Task: estimate the vdW-DF-cx result for a zirconium dopant on an yttrium site (Zr_Y) in intermetallic Mg3Y3Ir2Zn in No. 157 (substituted fraction x = 1/9) (remark: doubtful: it includes the strain energy of another functional's geometry).
Answer: energy of substitution 0.5 eV

Task: estimate the r2SCAN result for intermetallic RhCo4 in No. 166.
Answer: a-axis lattice constant 2.558 Å, c 30.82 Å, ρ_calc 9.659 g/cc, ⟨d_NN⟩ 2.492 Å and minimum interatomic distance 2.475 Å